Computed values

H_i defect in amorphous In-Ga oxide, cation ratio In:Ga = 3:1, 180-atom sample no. 3 by r2SCAN + transition-state theory (remark: a learned potential made the glass; not checked against measurements) -> ratio of the proton's diffusivity to the deuteron's (at 100 °C) 2.2, ratio of the proton's diffusivity to the deuteron's (at 200 °C) 1.9, ratio of the proton's diffusivity to the deuteron's (at 300 °C) 1.7, ratio of the proton's diffusivity to the deuteron's (at 400 °C) 1.5
surface reaction RhCl(CO)₂(ads) + O(ads) → RhCl(CO)(ads) + CO₂(ads) on Rh(111) by RPBE//rev-vdW-DF2 (remark: this method puts whole depositions too far uphill) -> reaction energy (each species adsorbed separately) -0.08 eV
an O vacancy in amorphous In-Ga-Zn oxide (In:Ga:Zn = 5:1:3), 168-atom sample no. 2 by DD-PBE0 (remark: a learned potential made the glass; not checked against measurements) -> transition level below conduction band (+2/0, between each charge's most stable site) -0.13 eV
GaN (gallium nitride) in P6₃mc, #186, ordered substitutional alloy with Al occupying 1/6 of the Ga sites, wurtzite structure, neutral Ga5AlN6 cell of symmetry P31m, in tension along [0001], other stresses relaxed by PBEsol (remark: not checked against measurements; earlier instabilities weren't tested) -> ideal tensile strength (first peak of the true stress) 34.7 GPa, engineering tensile strain at the peak stress 14 %, change in the ideal tensile strength from the pure host's 3.4 %